DFT-PBEsol gives Cu1 Li2 N1 [No. 156] (+4.5% [11$\bar{2}$0] uniaxial strain) a density of states within about 0.2 eV of the Fermi level of 0.095 states/eV per atom, an energy relative to the unstrained cell of 5.502 meV/atom and a uniaxial stress, positive in tension of 3.926 GPa.
DFT-PBEsol predicts that PtSi [P213] has a density of states within about 0.2 eV of the Fermi level of 0.212 states/eV per atom.
DFT-PBE gives TiZrC2 [P63mc] (remark: doubtful) a density of states within about 0.2 eV of the Fermi level of 0.073 states/eV per atom.
DFT-r2SCAN gives InAlNAs [Pmm2] a density of states within about 0.2 eV of the Fermi level of 0.219 states/eV per atom and a mean Fermi velocity of 6.645 10⁵ m/s.
DFT-r2SCAN predicts that C2 Ge1 Re4 Si1 Y2 [No. 38] ((001) in-plane biaxial strain of -3.6%) (remark: doubtful: the average over energy may be far from the value at the Fermi level itself, and can even change the other way) has a density of states within about 0.2 eV of the Fermi level of 0.535 states/eV per atom.
PBE+SOC predicts that L10 PtPd [P4/mmm] (+0.75% biaxial strain in the (001) plane) has a density of states within about 0.2 eV of the Fermi level of 1.645 states/eV per atom and a mean Fermi velocity of 3.081 10⁵ m/s.
DFT-r2SCAN gives CdSnAs$_2$ (cadmium tin arsenide) [No. 166] a density of states within about 0.2 eV of the Fermi level of 0.549 states/eV per atom, a mean Fermi velocity of 7.187 10⁵ m/s, a shear modulus (Hill average) of 30.29 GPa, a Young's modulus (Hill average) of 79.66 GPa, an energy relative to the I-42d structure of 177.2 meV/atom and a Poisson's ratio (Hill average) of 0.315. Measurements on CdSnAs2 (I-42d) find a Young's modulus of 75.3 GPa.
DFT (LDA) gives B2 Co1 Ni1 [No. 123] a density of states within about 0.2 eV of the Fermi level of 0.615 states/eV per atom, a mean Fermi velocity of 3.122 10⁵ m/s, a spin polarisation near the Fermi level of 8.65 % and a largest spin moment on one atom of 0.398 μB.
DFT (LDA) predicts that A15 Ta$_3$Sn (biaxially strained by +2.4% in the (001) plane, cell otherwise fixed) has a density of states within about 0.2 eV of the Fermi level of 1.145 states/eV per atom.
DFT-PBE gives Ni1 Si2 Ta1 [No. 31] a density of states within about 0.2 eV of the Fermi level of 0.542 states/eV per atom.
DFT-PBE gives Zr (zirconium) [No. 72] a density of states within about 0.2 eV of the Fermi level of 1.044 states/eV per atom.
DFT-PBEsol predicts that Al3 In1 [No. 139] (biaxially strained by +2% in the (001) plane, cell otherwise fixed) has a density of states within about 0.2 eV of the Fermi level of 0.456 states/eV per atom, a mean Fermi velocity of 13.60 10⁵ m/s, an energy relative to the unstrained cell of 6.119 meV/atom and a mean in-plane stress, positive in tension of 2.450 GPa.
DFT-r2SCAN gives Fe3 Pd1 Pt3 [No. 146] a density of states within about 0.2 eV of the Fermi level of 0.666 states/eV per atom, a spin polarisation near the Fermi level of -60.09 % and a largest spin moment on one atom of 3.200 μB.
DFT-PBEsol predicts that Au1 Bi1 Te4 [No. 10] has a density of states within about 0.2 eV of the Fermi level of 0.394 states/eV per atom.
DFT-PBE predicts that CrB-type molybdenum monoboride has a density of states within about 0.2 eV of the Fermi level of 0.460 states/eV per atom, a mean Fermi velocity of 5.702 10⁵ m/s, a Drude plasma energy (mean over directions) of 6.691 eV and a resistivity times mean free path, ρλ (mean over directions) of 7.180 10⁻¹⁶ Ω m².
DFT (LDA) gives Cd2 Se3 Sn2 Te1 [No. 47] (keeping the Sn$_2$Ge$_2$Se$_3$Te lattice) a density of states within about 0.2 eV of the Fermi level of 0.191 states/eV per atom.
DFT-r2SCAN predicts that Fe2 Ni1 [No. 139] has a density of states within about 0.2 eV of the Fermi level of 0.690 states/eV per atom, a mean Fermi velocity of 4.203 10⁵ m/s, a spin polarisation near the Fermi level of -58.59 % and a largest spin moment on one atom of 2.847 μB.
DFT-PBE gives B2 nickel titanium [No. 221] (under 7.5 GPa) a density of states within about 0.2 eV of the Fermi level of 1.351 states/eV per atom, a mean Fermi velocity of 3.485 10⁵ m/s and an enthalpy relative to the P-6m2 structure of -266.6 meV/atom.
DFT-PBE gives PbCaFeTaO6 [F-43m] (at 12 GPa) a density of states within about 0.2 eV of the Fermi level of 0.385 states/eV per atom and a spin polarisation near the Fermi level of -100 %.
PBE+SOC gives Hg1 Li2 Mg1 [No. 225] a density of states within about 0.2 eV of the Fermi level of 0.338 states/eV per atom and a mean Fermi velocity of 9.538 10⁵ m/s.
DFT-PBE gives HfTaCN [P3m1] (on the lattice of HfWCN) a density of states within about 0.2 eV of the Fermi level of 0.658 states/eV per atom and a mean Fermi velocity of 3.250 10⁵ m/s.
DFT-PBEsol gives Cr1 Se2 Zn1 [No. 156] a density of states within about 0.2 eV of the Fermi level of 0.391 states/eV per atom, a mean Fermi velocity of 3.012 10⁵ m/s, a spin polarisation near the Fermi level of 100 % and a largest spin moment on one atom of 3.565 μB.
DFT-PBEsol gives C1 N2 Nb2 V1 [No. 156] a density of states within about 0.2 eV of the Fermi level of 0.534 states/eV per atom.
SCAN gives B2 HfCo [No. 221] (remark: not the ground state; doubtful) a density of states within about 0.2 eV of the Fermi level of 0.384 states/eV per atom, a spin polarisation near the Fermi level of 49.92 % and a largest spin moment on one atom of 1.400 μB.
DFT-PBE predicts that Li2TiMoO6 [P4/mmm] (at 5 GPa) (remark: doubtful) has a density of states within about 0.2 eV of the Fermi level of 0.064 states/eV per atom.
DFT-r2SCAN predicts that cubic Laves phase ThMg$_2$ has a density of states within about 0.2 eV of the Fermi level of 0.841 states/eV per atom, a shear modulus (Hill average) of 20.16 GPa, a Young's modulus (Hill average) of 53.51 GPa, an elastic constant C11 of 86.34 GPa, an elastic constant C12 of 34.09 GPa and an elastic constant C44 of 16.94 GPa.
DFT-PBEsol gives Si1 Sn1 [No. 51] ((010) in-plane biaxial strain of -2%) a density of states within about 0.2 eV of the Fermi level of 0.161 states/eV per atom, an energy relative to the unstrained cell of 6.056 meV/atom and a mean in-plane stress, positive in tension of -1.874 GPa.
DFT (LDA) predicts that PbSiSb2 [R3m] has a density of states within about 0.2 eV of the Fermi level of 0.306 states/eV per atom and a mean Fermi velocity of 5.052 10⁵ m/s.
DFT (LDA) predicts that Nb1 P2 Ta1 [No. 25] (+1.6% [010] uniaxial strain) has a density of states within about 0.2 eV of the Fermi level of 0.172 states/eV per atom.
DFT (LDA) gives PtNiGe3 [P3m1] a density of states within about 0.2 eV of the Fermi level of 0.482 states/eV per atom.
DFT-PBE predicts that zinc-blende indium bismuthide ((110) in-plane biaxial strain of +3%) (remark: doubtful) has a density of states within about 0.2 eV of the Fermi level of 0.106 states/eV per atom.
r2SCAN+D3(BJ) predicts that Ag1 Cu1 In4 [No. 97] (+2% [001] uniaxial strain) has a density of states within about 0.2 eV of the Fermi level of 0.373 states/eV per atom and a uniaxial stress, positive in tension of 0.701 GPa.